DFT results

crystal	space group	system	method	remark	²⁷Al CQ [MHz]	Voronoi spin population of the atom [electrons]
wurtzite AlN	-	V_N-V_Al associate, charge +1, spin 1/2, about C1 symmetry, nucleus: Al with 4 N at 1.87 to 1.90 Å, 1.87 Å from the atom with the most spin	r²SCAN on HSE06 geometries	-	3.65	-0.003
alpha-Al2O3	R-3c	interstitial H next to interstitial H, charge +1, spin 1/2, about C1 symmetry, nucleus: Al with 6 O at 1.90 to 1.93 Å and 1 H at 1.98 Å, 1.98 Å from the atom with the most spin	PBEsol on HSE06 geometries	this charge is never the stable one	0.27	0.001